DFT (r2SCAN) run on HfTi3O8 (hafnium titanium oxide) (P-1, No. 2) finished: modulus of rigidity (G) = 70 GPa, Young's modulus (Y) = 182 GPa
DFT (r2SCAN) run on Cs-Ag compound CsAg (R-3m, No. 166), (0001) face finished: H2O adsorption energy (r2SCAN) = -0.33 eV, NH3 adsorption energy (r2SCAN) = -0.25 eV, ΔEad(H2O) − ΔEad(NH3) from DFT with r²SCAN = -0.076 eV
DFT (r2SCAN) run on C15b Laves phase CaMgNi4 finished: mass per unit volume = 5.93 g/cm3, energy relative to competing phases = 7 meV per atom, cohesive energy Ec = 3.87 eV per atom, Fermi-level density of states = 0.71 per eV per atom
vdW-DF3-opt2 run on HgGa2S2 (mercury gallium sulfide) (R-3m, No. 166) finished: calculated VBM–CBM gap = 1.36 eV
hybrid DFT (HSE06) run on Dy3Au3P4 (dysprosium gold phosphide) (I-43d, No. 220) (remark: 4f levels left out) finished: calculated smallest direct gap = 1.62 eV
DFT (r2SCAN) run on Sc2Ta3Ge4 (P21/c), (100) surface finished: workfunction = 4.80 eV
DFT (r2SCAN) run on CuPSiZr(110) surface (P4/nmm, No. 129) finished: workfunction = 4.15 eV
r2SCAN+U run on Li2Ni4O13Si4 (P-1, No. 2) finished: modulus of rigidity (G) = 61 GPa, Young's modulus (Y) = 158 GPa